First-principles data

DFT-r2SCAN predicts that intermetallic TiCuZn₂ in P4/mmm has an Im ε_inter at ħω = 3 eV of 15 and an Im ε_inter at ħω = 5 eV of 12.
DFT-r2SCAN predicts that Ti4Rh5In in P4/mmm has an atomic volume of 15.1 Å3/atom.
DFT-r2SCAN predicts that intermetallic Mg₃Pt₂ in Immm has an absorptive part ε2 of the interband dielectric function averaged from 800 to 2500 nm of 16.
r2SCAN+rVV10 predicts that the barium cerium scandium sulfide Ba₃CeScS₆ in R-3c has a me* (DOS) of 5.4 m0, a conduction-band effective DOS at 300 K of 3.2e+20 cm^-3, an energy offset of the next same-spin conduction band of 0.03 eV, a hole density-of-states effective mass of 17 m0, an effective DOS Nv (T = 300 K) of 1.8e+21 cm^-3 and a valence-band separation Ev1 − Ev2 within the VBM spin channel of 0.03 eV.